We ran WC on CsKTl₂Se₄ (I422) and found that its mixing energy relative to KTlSe₂ and CsTlSe₂ in the I4/mcm structure is 11.26 meV atom⁻¹.